{"compound": "a-GaZnO (Ga:Zn = 2:1)", "system": "Ga atom (bonded to 5 O; to 4 O without the defect; 3.29 Å from the defect) at an O vacancy (charge +2; the missing O was bonded to 2 Ga and 1 Zn; nearest metals Ga at 1.9 Å, Ga at 2.0 Å, Zn at 2.0 Å, Zn at 3.2 Å and Ga at 3.3 Å)", "method": "r2SCAN", "remark": "such values missed their lab check; a learned potential made the glass; includes a lasting rearrangement of the glass", "⁷¹Ga quadrupolar coupling constant C_Q [MHz]": -10.9, "η (EFG)": 0.80}
{"compound": "a-InGaO (In:Ga = 1:5)", "system": "Ga atom (bonded to 4 O; 3.89 Å from the defect) at an O vacancy (charge +2; the missing O was bonded to 2 In and 2 Ga; nearest metals Ga at 1.7 Å, Ga at 2.2 Å, In at 2.5 Å, In at 2.9 Å and Ga at 3.1 Å)", "method": "r2SCAN", "remark": "such values missed their lab check; a learned potential made the glass; includes a lasting rearrangement of the glass", "⁷¹Ga quadrupolar coupling constant C_Q [MHz]": 19.4, "η (EFG)": 0.81}
{"compound": "amorphous In-Ga-Zn oxide (In:Ga:Zn = 2:3:1)", "system": "Ga atom (bonded to 4 O; 3.96 Å from the defect) at interstitial H (charge -1; as a hydroxyl; nearest metals Ga at 2.6 Å, Ga at 2.6 Å, Ga at 2.8 Å, Ga at 3.4 Å and Zn at 3.4 Å)", "method": "LAK on r2SCAN geometries", "remark": "such values missed their lab check; a learned potential made the glass; it may ionize in a larger cell; metals trap two of the electrons, and in HSE06 such forms are almost never as stable as charge +1", "⁷¹Ga quadrupolar coupling constant C_Q [MHz]": 17.1}
{"compound": "amorphous Ga-Zn oxide (Ga:Zn = 5:1)", "system": "Ga atom (bonded to 5 O; 3.58 Å from the defect) at an O vacancy (charge 0; the missing O was bonded to 3 Ga; nearest metals Ga at 1.5 Å, Ga at 1.6 Å, Ga at 2.1 Å, Ga at 3.6 Å and Ga at 3.7 Å)", "method": "HSE06 on r2SCAN geometries", "remark": "such values missed their lab check; a learned potential made the glass", "⁷¹Ga quadrupolar coupling constant C_Q [MHz]": -22.9}
{"compound": "a-InGaO (In:Ga = 1:1)", "system": "Ga atom (bonded to 4 O; 1.78 Å from the defect) at an O vacancy (charge +2; the missing O was bonded to 1 In and 2 Ga; nearest metals Ga at 1.8 Å, Ga at 2.3 Å, In at 2.5 Å, In at 3.1 Å and In at 3.4 Å)", "method": "LAK on r2SCAN geometries", "remark": "such values missed their lab check; a learned potential made the glass", "⁷¹Ga quadrupolar coupling constant C_Q [MHz]": 9.4}
{"compound": "amorphous In-Ga oxide (In:Ga = 1:2)", "system": "Ga atom (bonded to 5 O; 2.79 Å from the defect) at an O vacancy (charge +2; the missing O was bonded to 1 In and 2 Ga; nearest metals In at 2.4 Å, Ga at 2.5 Å, Ga at 2.6 Å, Ga at 2.8 Å and Ga at 3.2 Å)", "method": "HSE06 on r2SCAN geometries", "remark": "such values missed their lab check; a learned potential made the glass; includes a lasting rearrangement of the glass", "⁷¹Ga quadrupolar coupling constant C_Q [MHz]": -21.3}
{"compound": "a-InGaO (In:Ga = 2:1)", "system": "Ga atom (bonded to 4 O; 3.19 Å from the defect) at an O vacancy holding one H (charge +1; as H on metal; the missing O was bonded to 1 In and 2 Ga; nearest metals In at 1.6 Å, Ga at 1.9 Å, Ga at 3.2 Å, In at 3.2 Å and Ga at 3.3 Å)", "method": "r2SCAN", "remark": "such values missed their lab check; a learned potential made the glass; includes a lasting rearrangement of the glass", "⁷¹Ga quadrupolar coupling constant C_Q [MHz]": -20.9, "η (EFG)": 0.68}
{"compound": "amorphous In-Ga-Zn oxide (In:Ga:Zn = 2:1:3)", "system": "Ga atom (bonded to 5 O at 1.81 to 2.24 Å), defect-free, quenched sample 5", "method": "r2SCAN with semicore states", "remark": "such values missed their lab check; a learned potential made the glass", "⁷¹Ga quadrupolar coupling constant C_Q [MHz]": -30.6}
{"compound": "amorphous In-Ga-Zn oxide (In:Ga:Zn = 1:2:1)", "system": "Ga atom (bonded to 5 O; 3.71 Å from the defect) at an O vacancy holding one H (charge +1; as H on metal; the missing O was bonded to 1 In and 2 Zn; nearest metals Zn at 1.9 Å, In at 1.9 Å, Zn at 1.9 Å, Ga at 3.5 Å and Ga at 3.7 Å)", "method": "r2SCAN", "remark": "such values missed their lab check; a learned potential made the glass; includes a lasting rearrangement of the glass", "⁷¹Ga quadrupolar coupling constant C_Q [MHz]": 16.3, "η (EFG)": 0.84}
{"compound": "amorphous 1:4:1 indium-gallium-zinc oxide", "system": "Ga atom (bonded to 5 O; to 4 O without the defect; 3.71 Å from the defect) at an O vacancy holding one H (charge -1; as H on metal; the missing O was bonded to 2 Ga; nearest metals Ga at 1.9 Å, Ga at 2.3 Å, Zn at 2.6 Å, Ga at 2.9 Å and Zn at 3.0 Å)", "method": "HSE06 on r2SCAN geometries", "remark": "such values missed their lab check; a learned potential made the glass; metals trap two of the electrons, and in HSE06 such forms are almost never as stable as charge +1", "⁷¹Ga quadrupolar coupling constant C_Q [MHz]": 15.4}
{"compound": "a-GaZnO (Ga:Zn = 1:2)", "system": "Ga atom (bonded to 5 O; 3.60 Å from the defect) at interstitial H (charge -1; as H on metal; nearest metals Zn at 1.6 Å, Zn at 1.7 Å, Zn at 2.3 Å, Zn at 2.5 Å and Ga at 2.9 Å)", "method": "HSE06 on r2SCAN geometries", "remark": "such values missed their lab check; a learned potential made the glass; usually not the lowest form at this charge; the sign means little, as η is near 1", "⁷¹Ga quadrupolar coupling constant C_Q [MHz]": -26.7}
{"compound": "amorphous 5:1:6 indium-gallium-zinc oxide", "system": "Ga atom (bonded to 4 O at 1.82 to 1.88 Å), defect-free, quenched sample 6", "method": "LAK on r2SCAN geometries", "remark": "such values missed their lab check; a learned potential made the glass", "⁷¹Ga quadrupolar coupling constant C_Q [MHz]": -9.1}
{"compound": "amorphous Ga₂O₃", "system": "Ga atom (bonded to 4 O; 2.87 Å from the defect) at an O vacancy holding two H (charge 0; as two H on metals; the missing O was bonded to 3 Ga; nearest metals Ga at 1.8 Å, Ga at 1.9 Å, Ga at 2.0 Å, Ga at 2.8 Å and Ga at 3.2 Å)", "method": "LAK on r2SCAN geometries", "remark": "such values missed their lab check; a learned potential made the glass", "⁷¹Ga quadrupolar coupling constant C_Q [MHz]": 13.4}
{"compound": "amorphous 2:1:2 indium-gallium-zinc oxide", "system": "Ga atom (bonded to 4 O; 3.52 Å from the defect) at an O vacancy holding two H (charge +2; as one H on metal and a hydroxyl; the missing O was bonded to 2 In and 1 Zn; nearest metals In at 1.8 Å, Zn at 2.5 Å, Zn at 2.7 Å, In at 2.8 Å and Zn at 3.2 Å)", "method": "LAK on r2SCAN geometries", "remark": "such values missed their lab check; a learned potential made the glass; the structure isn't a minimum in HSE06; includes a lasting rearrangement of the glass", "⁷¹Ga quadrupolar coupling constant C_Q [MHz]": 14.7}
{"compound": "a-GaZnO (Ga:Zn = 1:1)", "system": "Ga atom (bonded to 4 O; to 5 O without the defect; 2.83 Å from the defect) at an O vacancy with one H 3.9 Å away (charge -1; as H on metal; the missing O was bonded to 3 Ga; the metals nearest to the vacant site are Ga at 1.3 Å, Ga at 1.5 Å, Zn at 1.8 Å, Zn at 3.2 Å and Zn at 3.3 Å)", "method": "HSE06 on r2SCAN geometries", "remark": "such values missed their lab check; a learned potential made the glass; metals trap two of the electrons", "⁷¹Ga quadrupolar coupling constant C_Q [MHz]": 13.0}
{"compound": "amorphous 1:3:6 indium-gallium-zinc oxide", "system": "Ga atom (neighbours O at 1.82, 1.84, 1.85 and 1.88 Å; nearest metal Zn at 2.84 Å; 3.35 Å from the defect) at an O vacancy (charge +2; the missing O was bonded to 1 Ga and 3 Zn; nearest metals Zn at 2.2 Å, Ga at 2.3 Å, Zn at 2.5 Å, Zn at 2.6 Å and Ga at 3.1 Å)", "method": "LAK on r2SCAN geometries", "remark": "such values missed their lab check; a learned potential made the glass; includes a lasting rearrangement of the glass", "⁷¹Ga quadrupolar coupling constant C_Q [MHz]": 17.9, "η (EFG)": 0.74}
{"compound": "amorphous In-Ga-Zn oxide (In:Ga:Zn = 3:2:1)", "system": "Ga atom (bonded to 5 O; 3.37 Å from the defect) at interstitial H (charge -1; as H on metal; nearest metals In at 1.8 Å, In at 2.2 Å, Zn at 2.8 Å, In at 3.2 Å and Ga at 3.4 Å)", "method": "LAK on r2SCAN geometries", "remark": "such values missed their lab check; a learned potential made the glass; usually not the lowest form at this charge", "⁷¹Ga quadrupolar coupling constant C_Q [MHz]": 23.1}
{"compound": "amorphous Ga-Zn oxide (Ga:Zn = 1:5)", "system": "Ga atom (bonded to 4 O at 1.82 to 1.89 Å) (the higher in coupling of 2 such), defect-free, quenched sample 7", "method": "LAK on r2SCAN geometries", "remark": "such values missed their lab check; a learned potential made the glass", "⁷¹Ga quadrupolar coupling constant C_Q [MHz]": 13.0}